Simulation summary

CuZr2Hf (110) in No. 123, 4.4 Å thin film by HSE06 => DOS within ~0.2 eV of EF 0.669 states/eV per atom
BiBa2KO5 (010) in No. 71, 12.9 Å thin film by vdW-DF2 => EA 3.7 eV
MgRh2Si in Cmcm by PET-OMat-S (machine-learned potential) => min. optical phonon freq. at Γ (imag. as negative) 115.6 cm-1
Al3Fe3Mn2 (010) in No. 71, 9.9 Å thin film by MACE-MPA-0 (machine-learned potential) => surface energy γ 1.9 J/m²